Computed values

La4HfAs5 (I4), (100) surface, 14.1 Å film by HISS → calculated band gap 0.0 eV
Sr2AgCu3Sb4 (C222, no. 21), strontium-site barium, sublattice concentration 1/6 by PET-OMat-S (machine-learned potential) → substitution energy -0.2 eV
Y3Sc3IrTe2 (P31m, no. 157) by GGA-PBEsol → density of states within about 0.4 eV of the Fermi level 1.004 states/eV per atom
Sn2GeSi (P-3m1, no. 164), neutral silicon vacancy, 32-site supercell by HSE06 → density of states within about 0.4 eV of the Fermi level 0.237 states/eV per atom
Cd2Zn3S2Se3(11-20) surface (R3m, no. 160), slab thickness = 6.0 Å by r²SCAN → calculated band gap 2.3 eV
Pb4SnSSe4(100) surface (C2/m, no. 12), slab thickness = 12.3 Å by r²SCAN → ionization potential 4.8 eV
Pd3Cu(311) surface (Pm-3m, no. 221), slab thickness = 11.5 Å by SOGGA (remark: doubtful: it includes the strain energy of another functional's geometry) → surface energy 2.1 J/m²
Ti3Mo5(010) surface (C2/m, no. 12), slab thickness = 11.2 Å by r²SCAN → work function 4.6 eV
Zr2Sn(100) surface (P4/nmm, no. 129), slab thickness = 10.2 Å by r²SCAN → calculated band gap 0.0 eV
ScGaAl (P-6m2, no. 187), scandium-site tungsten, sublattice concentration 1/12 by GGA-PBEsol → density of states within about 0.4 eV of the Fermi level 0.379 states/eV per atom
LaSc2Ga4 (Immm), (100) surface, 6.1 Å film by HSE06 (remark: doubtful: it includes the strain energy of another functional's geometry) → surface energy 1.4 J/m²
Rb2CaSn2Se4 (C2/m, no. 12) by PET-OMat-S (machine-learned potential) → volume 33 Å³ per atom
Sr3Sn4Sb (I4/mcm), neutral Sr vacancy (11-fold site), 32-atom cell by r²SCAN → density of states within about 0.4 eV of the Fermi level 0.377 states/eV per atom
TaMo4Si3 (C2/c, no. 15), neutral tantalum vacancy, 32-site supercell by HSE06 → density of states within about 0.4 eV of the Fermi level 0.442 states/eV per atom
W2Mo3S5Se5 (Cm), sheet, 2 layers by r2SCAN+D3(BJ) (remark: doubtful) → electron affinity 4.3 eV
ScNbRuRh(110) surface (F-43m, no. 216), slab thickness = 8.9 Å by LDA (remark: doubtful: it includes the strain energy of another functional's geometry) → surface energy 2.2 J/m²